First-principles data

1. (001) surface of monoclinic WO3, bare at first, then loaded with 5.5 HF per nm², 1.08 nm² cell: r2SCAN+rVV10 mean Bader charge before modification of surface O bonded to 3 H of the added atoms -0.80 e, ⟨q_Bader⟩ after modification, surface O coordinated by 3 added H -1.22 e
2. initially bare tetragonal SrTiO3(001), TiO2-ended, after adsorbing 0.8 HCl per nm², 1.21 nm² cell: r2SCAN+rVV10 mean Bader charge before modification of surface O bonded to 1 H of the added atoms -1.25 e, ⟨q_Bader⟩ after modification, surface O coordinated by 1 added H -1.30 e, mean length of the intact back bonds to Sr, Ti before the modification (surface O bonded to 1 H of the added atoms) 2.309 Å, mean length of the intact back bonds to Sr, Ti after the modification (surface O bonded to 1 H of the added atoms) 2.606 Å
3. initially unpassivated 4H-SiC(11-20) with 29.8 nm⁻² adsorbed H, 1.07 nm² cell: r2SCAN+rVV10 (remark: a rebuilt layer, which a real surface needn't reach) ⟨q_Bader⟩ before modification, lifted surface Si bonded to 2 added H 2.74 e, mean Bader charge after the modification, lifted surface Si bonded to 2 H of the added atoms 2.84 e
4. GaN(0001) slab with F at three per four uppermost Ga atoms, after 3.8 N per nm² were each swapped for 3 F, 1.05 nm² cell: r2SCAN+rVV10 (remark: a rebuilt layer, which a real surface needn't reach; the polar slab has an unscreened field) ⟨q_Bader⟩ before modification, lifted surface Ga bonded to 3 added F 1.78 e, mean Bader charge after the modification, lifted surface Ga bonded to 3 F of the added atoms 2.18 e
5. S/Au(100) with 5.9 S atoms nm⁻² adsorbed on the originally clean surface, 1.34 nm² cell: r2SCAN+rVV10 (remark: a rebuilt layer, which a real surface needn't reach) mean Bader charge before modification of surface Au bonded to 1 S of the added atoms -0.01 e, ⟨q_Bader⟩ after modification, surface Au coordinated by 1 added S 0.08 e, mean d(Au–Au) of intact back bonds, pre-modification, surface Au receiving 1 added S 2.894 Å, mean interatomic distance along intact Au–Au back bonds in the modified surface, for surface Au binding 1 added S 2.927 Å
6. initially bare NbN(100), after replacing 10.3 N per nm² by O, 0.78 nm² cell: r2SCAN+rVV10 (remark: a rebuilt layer, which a real surface needn't reach) mean Bader charge before modification of surface Nb bonded to 1 O of the added atoms 1.63 e, ⟨q_Bader⟩ after modification, surface Nb coordinated by 1 added O 1.46 e, initial mean bond distance to back-bonded N neighbours, intact bonds, for surface Nb that takes up 1 added O 2.228 Å, mean bond distance from surface Nb carrying 1 added O to its back-bonded N neighbours, intact bonds, after modification 2.227 Å
7. rearranged clean β-Si3N4(0001) + 4.7 adsorbed HF per nm², 1.50 nm² cell: r2SCAN+rVV10 (remark: a rebuilt layer, which a real surface needn't reach) mean Bader charge before modification of surface Si bonded to 1 F of the added atoms 3.10 e, ⟨q_Bader⟩ after modification, surface Si coordinated by 1 added F 3.27 e, initial mean bond distance to back-bonded N neighbours, intact bonds, for surface Si that takes up 1 added F 1.726 Å, mean bond distance from surface Si carrying 1 added F to its back-bonded N neighbours, intact bonds, after modification 1.715 Å
8. non-crystalline Si2N2O with surface densities of 1.7 NH2, 3.4 OH and 3.4 NH per nm², after adsorbing 6.8 HF per nm², 1.18 nm² cell: r2SCAN+rVV10 (remark: a rebuilt layer, which a real surface needn't reach; one patch of a glass that a learned potential made; the starting surface has a lower form) mean Bader charge before modification of surface Si bonded to 1 F of the added atoms 3.27 e, ⟨q_Bader⟩ after modification, surface Si coordinated by 1 added F 3.32 e, mean length of the intact back bonds to N, O before the modification (surface Si bonded to 1 F of the added atoms) 1.680 Å, mean length of the intact back bonds to N, O after the modification (surface Si bonded to 1 F of the added atoms) 1.663 Å
9. initially bare Cu2O(111), after adsorbing 9.7 HCl per nm², 1.24 nm² cell: r2SCAN+rVV10 (remark: a rebuilt layer, which a real surface needn't reach) ⟨q_Bader⟩ before modification, lifted surface Cu bonded to 3 added Cl 0.56 e, mean Bader charge after the modification, lifted surface Cu bonded to 3 Cl of the added atoms 0.60 e, mean length before the modification step of the back bonds to copper that remain intact, at a lifted surface copper atom bonded to 3 of the added chlorine atoms 2.519 Å, avg. d(Cu–Cu) of intact backbonds after modification (lifted surface Cu bound to 3 added Cl) 2.526 Å
10. (1-102)-oriented α-Al2O3 with 12.3 HF/nm² adsorbed on a previously adsorbate-free surface, 1.22 nm² cell: r2SCAN+rVV10 (remark: a rebuilt layer, which a real surface needn't reach) ⟨q_Bader⟩ before modification, lifted surface Al bonded to 5 added F 2.58 e, mean Bader charge after the modification, lifted surface Al bonded to 5 F of the added atoms 2.64 e
11. initially bare rutile SnO2(110) surface at HF coverage of 1.6 nm⁻², 1.29 nm² cell: r2SCAN+rVV10 (remark: sensitive to the slab's thickness) mean Bader charge before modification of surface O bonded to 1 H of the added atoms -1.22 e, ⟨q_Bader⟩ after modification, surface O coordinated by 1 added H -1.26 e, initial mean bond distance to back-bonded Sn neighbours, intact bonds, for surface O that takes up 1 added H 1.978 Å, mean bond distance from surface O carrying 1 added H to its back-bonded Sn neighbours, intact bonds, after modification 2.110 Å
12. S/CoSi2(111) (Si-Co-Si trilayer termination) at 12.8 S nm⁻², from the clean surface, 1.10 nm² cell: r2SCAN+rVV10 (remark: a rebuilt layer, which a real surface needn't reach) ⟨q_Bader⟩ before modification, lifted surface Si bonded to 4 added S 0.41 e, mean Bader charge after the modification, lifted surface Si bonded to 4 S of the added atoms 2.62 e
13. initially bare Pd(111), after adsorbing 1.3 Br per nm², 0.79 nm² cell: r2SCAN+rVV10 (remark: its electronic state is in doubt; r2SCAN+rVV10's magnetism here may be an artefact) mean Bader charge before modification of surface Pd bonded to 1 Br of the added atoms -0.04 e, ⟨q_Bader⟩ after modification, surface Pd coordinated by 1 added Br 0.05 e, mean d(Pd–Pd) of intact back bonds, pre-modification, surface Pd receiving 1 added Br 2.754 Å, mean interatomic distance along intact Pd–Pd back bonds in the modified surface, for surface Pd binding 1 added Br 2.775 Å
14. partially Cl-substituted Ge(110):H (one H per top Ge atom, 0.7 H nm⁻² exchanged for Cl), 1.36 nm² cell: r2SCAN+rVV10 mean Bader charge before modification of surface Ge bonded to 1 Cl of the added atoms 0.31 e, ⟨q_Bader⟩ after modification, surface Ge coordinated by 1 added Cl 0.44 e, mean d(Ge–Ge) of intact back bonds, pre-modification, surface Ge receiving 1 added Cl 2.433 Å, mean interatomic distance along intact Ge–Ge back bonds in the modified surface, for surface Ge binding 1 added Cl 2.435 Å
15. O/Ir(100) with 6.8 O atoms nm⁻² adsorbed on the originally clean surface, 1.18 nm² cell: r2SCAN+rVV10 mean Bader charge before modification of surface Ir bonded to 1 O of the added atoms -0.06 e, ⟨q_Bader⟩ after modification, surface Ir coordinated by 1 added O 0.36 e, mean d(Ir–Ir) of intact back bonds, pre-modification, surface Ir receiving 1 added O 2.673 Å, mean interatomic distance along intact Ir–Ir back bonds in the modified surface, for surface Ir binding 1 added O 2.702 Å
16. C54-TiSi2(001), restructured from the clean surface, after adsorbing 15.3 Br per nm², 1.57 nm² cell: r2SCAN+rVV10 (remark: a lower structure may exist; a rebuilt layer, which a real surface needn't reach; r2SCAN+rVV10's magnetism here may be an artefact) ⟨q_Bader⟩ before modification, lifted surface Ti bonded to 4 added Br 1.23 e, mean Bader charge after the modification, lifted surface Ti bonded to 4 Br of the added atoms 1.48 e, average length of the intact Ti–Si back bonds before surface modification (lifted surface Ti bonded to 4 added Br) 2.585 Å, mean bond length after surface treatment for the retained back bonds to silicon of a lifted surface titanium atom binding 4 added Br 2.753 Å
17. (001) face of fluorinated anatase TiO2 with terminal F at 4.7 nm⁻² and a HF coverage of 4.7 nm⁻², 1.28 nm² cell: r2SCAN+rVV10 (remark: a rebuilt layer, which a real surface needn't reach) ⟨q_Bader⟩ before modification, lifted surface O bonded to 3 added H -1.08 e, mean Bader charge after the modification, lifted surface O bonded to 3 H of the added atoms -1.23 e
18. diamond(111), with one H on each top C atom, after replacing 18.3 H per nm² by Cl, 0.88 nm² cell: r2SCAN+rVV10 (remark: a rebuilt layer, which a real surface needn't reach) ⟨q_Bader⟩ before modification, lifted surface C bonded to 1 added Cl 0.02 e, mean Bader charge after the modification, lifted surface C bonded to 1 Cl of the added atoms 0.15 e, mean length before the modification step of the back bonds to carbon that remain intact, at a lifted surface carbon atom bonded to 1 of the added chlorine atoms 1.532 Å, avg. d(C–C) of intact backbonds after modification (lifted surface C bound to 1 added Cl) 1.533 Å
19. initially bare Si0.5Ge0.5(100), with buckled dimers (p(2×2)), after adsorbing 13.1 H per nm², 1.23 nm² cell: r2SCAN+rVV10 (remark: a rebuilt layer, which a real surface needn't reach; one random arrangement of the alloy) mean Bader charge before modification of surface Si bonded to 1 H of the added atoms 0.18 e, ⟨q_Bader⟩ after modification, surface Si coordinated by 1 added H 0.92 e, mean interatomic distance prior to modification along the retained back-bonds to Ge and Si neighbours, for surface Si later bound to 1 newly introduced H 2.418 Å, average intact back-bond distance to Ge and Si on the modified surface, for surface Si coordinated by 1 added H 2.386 Å
20. F/Ru(10-10) with 26.2 F atoms nm⁻² adsorbed on the originally clean surface, 0.92 nm² cell: r2SCAN+rVV10 (remark: a rebuilt layer, which a real surface needn't reach; its electronic state is in doubt; r2SCAN+rVV10's magnetism here may be an artefact) mean Bader charge before modification of surface Ru bonded to 1 F of the added atoms 0.03 e, ⟨q_Bader⟩ after modification, surface Ru coordinated by 1 added F 0.25 e, mean d(Ru–Ru) of intact back bonds, pre-modification, surface Ru receiving 1 added F 2.660 Å, mean interatomic distance along intact Ru–Ru back bonds in the modified surface, for surface Ru binding 1 added F 2.642 Å
21. F-modified m-ZrO2(001) with 7.5 nm⁻² bridge-bonded F, after 2:1 F-for-O substitution of 5.6 O nm⁻², 1.07 nm² cell: r2SCAN+rVV10 mean Bader charge before modification of surface Zr bonded to 2 F of the added atoms 2.71 e, ⟨q_Bader⟩ after modification, surface Zr coordinated by 2 added F 2.78 e, mean bond distance ⟨r⟩ before surface treatment for the surviving backbonds to F and O of a surface Zr atom to which the treatment attaches 2 new F 2.171 Å, post-modification mean length of intact back-bonds to F and O at surface Zr sites with 2 added F 2.151 Å